Simulation summary

intermetallic ZrCoPt2 (I4/mmm, #139) was studied in DFT (PBEsol), where its formation energy equals -0.73 eV atom⁻¹.
Within DFT-LDA, intermetallic NbV2Ir5 (Amm2, #38) (remark: doubtful: it includes the strain energy of another functional's geometry) is found to have a formation energy of -0.51 eV atom⁻¹.
Within DFT (PBEsol), Y2VIr2Rh (C2/m) is found to have a formation energy of -0.77 eV atom⁻¹.
Sc4SbP2S (Cmmm, #65) was studied in DFT (PBEsol), where its formation energy equals -1.50 eV atom⁻¹.